Calculated properties

ZnIrB₄C₁₆N₁₆(100) surface (space group #12) by r2SCAN+rVV10 -> γ_surf 0.35 J/m²
LiPbCoO4 (space group Imma) by r2SCAN+U -> K0 104 GPa
GdAl₂Si₂(10-11) surface (space group #164) by r²SCAN -> work function 3.48 eV
Na₁₅Sn₄(110) surface (space group #220) by RPBE (remark: relaxed again to a volume 8% larger than its try's) -> Ead of H using RPBE -0.18 eV, ΔE_OH* (RPBE) -1.28 eV, RPBE ΔΔE_ads (H − OH) 1.09 eV
Sb₂TeSe₂(0001) surface (space group #166) by the study of adsorption in HSE06 (starting from r2SCAN+rVV10's structures) -> hydrogen adsorption energy calculated with the HSE06 hybrid functional 0.97 eV
CdInSbTe(100) surface (space group #25) by r2SCAN+rVV10 -> ionization potential (semilocal DFT) 4.87 eV, semilocal EA 4.54 eV
WMn₂Ni₉ (space group #123) by r²SCAN -> volume per atom 11.4 A^3/atom
ordered CdSe₀.₂S₀.₈ (space group #36), carriers: holes by HSE06 with spin-orbit coupling where it matters, averaged at 300 K -> direction-averaged hole mass from HSE06 1.19 m0